{"compound": "otherwise hydrogen-terminated Ge(001) 2x1 surface", "system": "reaction SiH3* → SiH* + H2(g) (elimination from an adsorbed fragment; the group's H leaves with one of its own H atoms) at the two atoms of one dimer (Ge-SiH3 and Ge-H), A = 2.56 nm² per surface cell", "method": "RPBE//r²SCAN+rVV10", "remark": "not checked against measurements", "energy change of reaction, final state = separated products [eV]": 1.73, "ΔE(ads. products), pre-desorption reaction energy [eV]": 1.74, "E_des (product) [eV]": -0.01}
{"compound": "gas-phase reaction As(OtBu)3 + H2O → As(OH)(OtBu)2 + tBuOH", "method": "CCSD(T)//PBE0-D3(BJ)", "remark": "not checked against measurements", "ΔrH(298 K) [kJ/mol]": 2.6}